DFT results

DFT (PBEsol) predicts that a neutral Ga self-interstitial in ordered Ga$_{0.5}$Al$_{0.5}$As in Pm (48-atom simulation cell, with respect to the elemental phases) has a formation enthalpy of 2.5 eV.
N12 predicts that ordered InP$_{0.375}$Sb$_{0.625}$ in Cm has a volume per atom of 31 Å3/atom.
DFT-LDA gives the ZrPtGe(11$\bar{2}$0) surface in P6$_3$mc (d$_{slab}$ = 8.6 Å) an average DOS within approximately ±0.2 eV of the Fermi level of 0.539 states/eV per atom.
DFT (r2SCAN) gives neutral O at an interstitial site in Co$_3$NiAl$_4$ in P4/mmm (calculated in a cell of 32 atoms) an average DOS within approximately ±0.4 eV of the Fermi level of 0.360 states/eV per atom, a spin polarization P close to the Fermi level of 12.81 %, a net μ$_{spin}$ per cell of 4.026 μB and a maximum local spin moment of 0.720 μB.
PET-OMat-S (machine-learned potential) gives Ru substituting for Bi in La2BiO2 in I4/mmm (1 in 5) a substitution energy E$_{sub}$ of 3.9 eV.
r²SCAN+rVV10 gives a neutral Zr vacancy (next to 3 S and 3 Se) in Zr2Sn3S5Se5 in P3m1 (45-atom cell, from the pure elements) a formation enthalpy of 7.3 eV.
HSE12s predicts that a slab model of the (100) surface of Y$_2$Zn$_2$Al (thickness: approx. 10 Å, indexing: ordered cell) has an average DOS within approximately ±0.2 eV of the Fermi level of 0.802 states/eV per atom.
r²SCAN+SOC gives neutral C at an interstitial site in Ti$_3$RhZn$_2$ in P4mm (calculated in a cell of 24 atoms) an average DOS within approximately ±0.4 eV of the Fermi level of 0.717 states/eV per atom.
hybrid DFT (HSE06) gives a neutral F-site vacancy in Mn$_2$SnF$_6$ in P$\bar{3}$1m (calculated in a cell of 27 atoms) a mean outward displacement of first-shell atoms from the defect site of 0.052 Å and a largest displacement of a host atom of 0.462 Å.
DFT (PBEsol) predicts that the BaSrPBr(11$\bar{2}$0) surface in R3m (d$_{slab}$ = 6.8 Å) has an ionization energy of 3.0 eV.
MACE-MPA-0 (machine-learned potential) gives Zr replacing Ti (next to 2 Ge, 2 Mo, 3 Si and 4 Ti) in Ti$_5$Mo$_5$Ge$_3$Si$_3$ in Cm (1 of 10 replaced) a substitution energy E$_{sub}$ of 0.0 eV.
SOGGA gives a neutral Ag-site vacancy in La$_3$RhAg$_2$In$_3$ in P31m (calculated in a cell of 27 atoms) an average DOS within approximately ±0.4 eV of the Fermi level of 0.918 states/eV per atom.
DFT (r2SCAN) gives Zn replacing Ag (next to 2 Ag, 6 Ca and 1 Sr) in ordered Sr$_{0.25}$Ca$_{0.75}$Ag in Pmm2 (1 of 16 replaced) a lattice parameter along the a axis of 4.202 Å, a unit-cell edge length b of 4.636 Å, a c-axis lattice parameter of 11.50 Å, an avg. dopant–NN distance (9 neighbors) of 3.119 Å and a relative change in mean atomic volume of -0.058 %.
DFT (r2SCAN) gives the SrPt$_2$In$_2$(0 1 0) surface in C2/m (d$_{slab}$ = 8.8 Å) a nearest-neighbor distance averaged over all atoms of 2.780 Å, a distance between the top and bottom atomic planes of the slab of 6.782 Å and a smallest interatomic separation of 2.690 Å.
HSE12s+SOC gives the TiRh$_2$Si(1 0 0) surface in I4/mmm (d$_{slab}$ = 5.9 Å) (remark: doubtful) a work function of 4.2 eV.
MS-B86bl gives P replacing S (site 2 of 6) in Cd$_2$HgS$_3$ in Cm (1 of 18 replaced) (remark: doubtful: it includes the strain energy of another functional's geometry) a substitution energy E$_{sub}$ of 2.0 eV.
hybrid DFT (HSE06) predicts that S replacing P in Cr$_4$GeC$_2$P in P$\bar{6}$m2 (1 of 4 replaced) has an average DOS within approximately ±0.4 eV of the Fermi level of 0.224 states/eV per atom, a spin polarization P close to the Fermi level of -2.51 %, a net μ$_{spin}$ per cell of 41.5 μB and a maximum local spin moment of 2.652 μB.
HSE03 gives the (11-20) surface of Co2PtTe6 in P-31m (13.4 Å film) a work function of 5.3 eV.
v2-sregTM gives a neutral B self-interstitial in MgB in R$\bar{3}$m (calculated in a cell of 52 atoms) an average DOS within approximately ±0.4 eV of the Fermi level of 0.229 states/eV per atom.
DFT-LDA predicts that CsLiCu$_2$Br$_4$ in I222 has a m$_e$* of 0.50 m₀.
hybrid DFT (HSE06) predicts that ordered SrAl$_{0.75}$In$_{0.25}$ in Pm has a theoretical bandgap of 0.0 eV.
HISS gives Ga$_2$Al$_2$N$_3$As in P1 an average DOS within approximately ±0.4 eV of the Fermi level of 0.020 states/eV per atom.
DFT (r2SCAN) predicts that a slab model of the (010) surface of SrSn$_2$Se$_3$ (thickness ≈ 11 Å, indices referred to the ordered cell, Te substituted for the outermost Se) (remark: doubtful: this method may have relaxed the cell to another structure than the given one) has a theoretical bandgap of 1.3 eV.
DFT (PBEsol) predicts that the (010) surface of Cd2Zn3S5 in Cm (7.8 Å film) has an electron affinity χ of 4.0 eV.